When the band of the skeletal bend at CH bonded to two C and Ir (mixed with the antisymmetric Ir-C stretch of CH bonded to two C and Ir; the 2nd highest in wavenumber of 4 such; 2 modes per cell) at the reacting site after the step O-H* + Ir(MeCp)(chd) → O-Ir(chd)* + MeCpH (chd = 1,3-cyclohexadiene) on (101) surface of α-cristobalite SiO2 with 4.9 Q³ silanols/nm² (1.6 nm² cell) is calculated with DFT-PBEsol (remark: not checked against measurements; the product may have lower forms; less sure, as it couples to atoms that were held), the out-of-plane IR intensity per cell is 0.1 km/mol.

When the band of the bend of SiH bonded to three Si (8 modes per cell) beside the reacting site before the step SiCl4(g) → SiCl3* + Cl* (at two bonded surface atoms (bare Si and bare Si)) on (110)-oriented silicon with hydrogen surface termination outside the reaction site (1.3 nm² cell) is calculated with DFT-PBEsol (remark: not checked against measurements; rough, from few k-points), the integrated IR absorption intensity per cell, summed over both in-plane polarisations is 2200 km/mol.

We ran rev-vdW-DF2 on the band of the rock of CH3 bonded to Ru and Si (the 3rd highest in wavenumber of 3 such; 2 modes per cell) at the reacting site before the step SiMe3* → SiMe2* + Me* (earlier: SiMe3(NMe2) dissociates at its bond to NMe2) on clean Ru(0001) surface (1.0 nm² cell) (remark: not checked against measurements) and found that its out-of-plane IR intensity per cell is 0.2 km/mol.

We ran DFT-PBEsol on the band of the W-O stretch of O bonded to three Hf and W (mixed with the symmetric Hf-O stretch of O bonded to three Hf and W; one mode per cell) at the reacting site after the step O-H* + WF6 → O-WF5* + HF on hydroxylated m-HfO2(-111) (2.3 terminal OH and 2.3 μ-OH per nm²) (1.3 nm² cell) (remark: not checked against measurements; other bonds also changed, which the equation doesn't show; the product may have lower forms) and found that its out-of-plane IR intensity per cell is 130 km/mol.